Simulation summary

Crystal & Space group & Case & Functional & Remark & Average DOS within approximately ±0.2 eV of the Fermi level [states/eV per atom] \\
\hline
ordered In$_{0.75}$Al$_{0.25}$P & R$\bar{3}$m & at 6 GPa & hybrid DFT (HSE06) & doubtful: the k-mesh, or the interpolation on it, may be too coarse & 0.307 \\